Compound & Symmetry & Theory & net magnetic moment μ [μB per atom] \\
\hline
CaAg(SeO4)2 & C2/m, No. 12 & r²SCAN & 0.00 \\